Calculated properties

Within r2SCAN, Nb2W3B2 [C2/m] is found to have a bulk modulus of 284 GPa.
RaZn2Si2O7 [Cmcm] was studied in r2SCAN, where its electrons per atom (filled shells, Zn 3d) equals 9.9, its band centre from the valence band top (filled shells, Zn 3d) equals -3.97 eV, its electrons per atom (filled shells, Si 3p) equals 0.9, its band centre from the valence band top (filled shells, Si 3p) equals -4.19 eV, its electrons per atom (filled shells, O 2p) equals 5.3 and its band centre from the valence band top (filled shells, O 2p) equals -2.70 eV.